DFT results

Q: What does DFT-r2SCAN give for O₁₂ReU₃ (Im-3m, no. 229) (ε_biax = +2.25% in the (110) plane)?
A: The mean in-plane stress σ∥ (positive = tensile) is 4.825 GPa.

Q: What does CHGNet 0.3.0 (machine-learned potential) give for LaRh₄Si₄Sm (Cmmm, no. 65) (ε_biax = -0.5% in the (010) plane)?
A: The mean in-plane stress σ∥ (positive = tensile) is -0.478 GPa.

Q: What does DFT-r2SCAN give for B20 chromium monosilicide (ε_biax = +3% in the (111) plane)?
A: The mean in-plane stress σ∥ (positive = tensile) is 11.32 GPa.

Task: estimate the DFT (LDA) result for Br₄CuIn (C2/m, no. 12) (ε_biax = +2.4% in the (100) plane, all other strains zero).
Answer: mean in-plane stress σ∥ (positive = tensile) 1.893 GPa

Task: estimate the DFT-r2SCAN result for BaCuZn₂ (Cmcm, no. 63) (ε_biax = +3% in the (100) plane, all other strains zero).
Answer: mean in-plane stress σ∥ (positive = tensile) 2.678 GPa

Task: estimate the DFT-r2SCAN result for Sc2ZnSb4 (P-4m2) (+0.8% biaxial strain in the (001) plane).
Answer: mean in-plane stress σ∥ (positive = tensile) 0.873 GPa

Task: estimate the DFT-PBEsol result for D019 Fe3Ga (P63/mmc) (-1.5% biaxial strain in the (0001) plane).
Answer: mean in-plane stress σ∥ (positive = tensile) -6.097 GPa

Task: estimate the DFT-HSE06 result for CoRu₅Sn₆ (C2/m, no. 12) (ε_biax = +2.4% in the (001) plane) (remark: doubtful).
Answer: mean in-plane stress σ∥ (positive = tensile) 5.053 GPa

Task: estimate the DFT-r2SCAN result for PoSe₃ (Im-3m, no. 229) (ε_biax = +2.25% in the (001) plane).
Answer: mean in-plane stress σ∥ (positive = tensile) 2.956 GPa

Q: What does DFT (LDA) give for CrIr₇ (Fm-3m, no. 225) (ε_biax = +3% in the (111) plane)?
A: The mean in-plane stress σ∥ (positive = tensile) is 21.33 GPa.

Task: estimate the DFT-r2SCAN result for yttrium orthovanadate (I4₁/amd, no. 141) (ε_biax = -2% in the (100) plane).
Answer: mean in-plane stress σ∥ (positive = tensile) -7.473 GPa

Task: estimate the DFT-r2SCAN result for strontium metaniobate (P-31m, no. 162) (ε_biax = -2.4% in the (0001) plane, all other strains zero).
Answer: mean in-plane stress σ∥ (positive = tensile) -9.859 GPa

Q: What does DFT-PBEsol give for Au₃Ca₂Ga₄Ni (P-4m2, no. 115) (ε_biax = +3.6% in the (100) plane)?
A: The mean in-plane stress σ∥ (positive = tensile) is 2.532 GPa.

Q: What does DFT-r2SCAN give for AgAu₂Ca₃Tl₃ (P-62m, no. 189) (ε_biax = -1.5% in the (0001) plane)?
A: The mean in-plane stress σ∥ (positive = tensile) is -1.416 GPa.

Q: What does DFT-r2SCAN give for RhV₇ (I4/mmm, no. 139) (ε_biax = -1% in the (001) plane)?
A: The mean in-plane stress σ∥ (positive = tensile) is -3.636 GPa.

Q: What does DFT-PBEsol give for CaFO (C2/m, no. 12) (ε_biax = +3.6% in the (001) plane, all other strains zero)?
A: The mean in-plane stress σ∥ (positive = tensile) is 6.460 GPa.